DFT results

## La3Ru4Ge4 (I-43m)
r2SCAN results
interband ε2 (3 eV): 19
interband ε2 (5 eV): 10

## NaBaAsF6 (P312)
r2SCAN+SOC results
valence spin splitting: 26 meV
conduction spin splitting: 0.00 meV